Computed values

Compound; Case; Functional; Remark; Result
amorphous InGaZnO4; "Zn atom (bonded to 5 O; to 4 O without the defect; 3.43 Å from the defect) at an O vacancy holding one H (charge -1; as H on metal; the missing O was bonded to 2 In and 2 Zn; nearest metals Zn at 1.6 Å, Zn at 2.2 Å, In at 2.3 Å, In at 2.6 Å and Zn at 3.1 Å)"; LAK on r²SCAN geometries; "such values missed their lab check; a learned potential made the glass; it may ionize in a larger cell; metals trap two of the electrons, and in HSE06 such forms are almost never as stable as charge +1; includes a lasting rearrangement of the glass"; C_Q(⁶⁷Zn) 24.7 MHz
a-In–Ga–Zn–O with cation ratio In:Ga:Zn = 1:3:2; Zn atom (bonded to 4 O at 1.94 to 2.12 Å), pristine structure from quench run 1; HSE06 on r²SCAN geometries; "such values missed their lab check; a learned potential made the glass"; C_Q(⁶⁷Zn) 27.0 MHz
a-In–Ga–Zn–O with cation ratio In:Ga:Zn = 1:1:4; "Zn atom (bonded to 4 O; 3.14 Å from the defect) at an O vacancy (charge +2; the missing O was bonded to 1 In, 1 Ga and 2 Zn; nearest metals Zn at 1.7 Å, Zn at 2.1 Å, Ga at 2.3 Å, In at 2.7 Å and Zn at 3.1 Å)"; r2SCAN; "such values missed their lab check; a learned potential made the glass"; "C_Q(⁶⁷Zn) -20.1 MHz; asymmetry parameter of the nuclear quadrupole interaction 0.63"